Simulation summary

With DFT-HSE06, we obtain for Y2CdGe2 in P4/mbm a density of states within about 0.4 eV of the Fermi level of 0.235 states/eV per atom.
Calculations on As incorporated on the Se sublattice (site 4 of 4) in 4Ha-niobium diselenide (1 in every 24 substituted) with r2SCAN+D3(BJ) yield a density of states within about 0.4 eV of the Fermi level of 0.727 states/eV per atom.